DFT results

Pb3HfTi2O9 (No. 65) / DFT (r2SCAN) / calculated smallest direct gap 2.502 eV
In8Te3Se3S2 (No. 156), +2.4% uniaxial strain along [1-100] / HSE06@PBE (remark: doubtful: the gap is so narrow that the bands may be crossed or inverted) / calculated smallest direct gap 0.080 eV